Calculated properties

Task: estimate the r²SCAN result for Cu3Zr4 (#139).
Answer: shear modulus of elasticity 43 GPa and Young's modulus E 115 GPa

Q: What does r²SCAN give for AgK (#166)?
A: The calculated energy band gap is 0.00 eV.

Q: What does r²SCAN give for C3Nb4Si MAX phase?
A: The heat of formation is -0.61 eV/atom.

Task: estimate the r²SCAN result for Ru2W (#71).
Answer: net magnetization 0.00 Bohr magnetons per atom

Q: What does HSE06 give for CuSbS (Pnma)?
A: The calculated direct band gap is 0.64 eV and the calculated band gap in the presence of spin-orbit coupling is 0.58 eV.

Task: estimate the r²SCAN+U result for a (010)-oriented surface of CrNa2O4 (#63).
Answer: adsorption energy for H2O bound to a cationic metal or metalloid centre -0.77 eV, adsorption energy for NH3 bound to a cationic metal or metalloid centre -0.63 eV and ΔΔE_ads(H2O − NH3) at a metal/metalloid ion site -0.14 eV

Task: estimate the r²SCAN result for GaN2PdTi6 (#225).
Answer: electronic DOS g(EF) 0.711 per eV per atom

Q: What does rev-vdW-DF2 give for Lu2SSe2 (#166)?
A: The heat of formation is -1.83 eV/atom.

Q: What does r²SCAN+D4 give for Bi2Ge3Se6 (#160)?
A: The incompressibility is 29 GPa.

Q: What does the study of doping limits (r²SCAN+rVV10, against HSE06's band edges) give for HfIn2S3 (#11)?
A: The n-type dopability limit below the conduction-band minimum (CBM) is -0.26 eV and the lowest Fermi level attainable by p-type doping, referenced to the VBM is -0.06 eV.

Q: What does r²SCANh give for Ag8BiGa7S32Zn16 (#121)?
A: The net magnetization is 0.00 Bohr magnetons per atom.

Task: estimate the r²SCAN result for AlMn2Pt5 (#65).
Answer: mean atomic volume 14.8 A^3/atom

Task: estimate the r²SCAN, at 300 K with vibrations result for Rh18Zn10AlB8 (P4/mbm).
Answer: phonon-corrected volume V at 300 K from the r2SCAN meta-GGA 12.22 A^3/atom

Q: What does the study of a defect (r²SCAN, against HSE06's band edges) give for chromium substituting for indium in stannite CuInS4Zn2?
A: The defect formation energy E_f (EF at midgap, most favorable chemical potentials) is 1.05 eV.

Task: estimate the r²SCAN result for Ba8Ca8Mo7O48Sr8Te (#216).
Answer: density 5.32 g/cc, energy above the convex hull of competing phases 35 meV atom⁻¹ and cohesive energy per atom 5.67 eV/atom

Task: estimate the r²SCAN+rVV10 result for MnS8Ti4 (#164).
Answer: elongation of the Wulff shape 1, equilibrium crystal shape (ECS) flatness 3.6, Wulff area ratio A_{hkl}/A_total for the dominant form 63 %, Wulff-shape surface energy Σγ_hkl A_hkl/ΣA_hkl 0.38 J m⁻², 5 nm particle formation energy -1.387 eV/atom and Wulff crystal sphericity 0.70